Calculated properties

DFT-HSE06 run on Mg2Zn2CdSe4Te [Cm], R3m ordering, 20% unlike pairs (remark: doubtful: it includes the strain energy of another functional's geometry) finished: ΔE relative to the Cm ordered structure (47% unlike pairs) = 3.584 meV/atom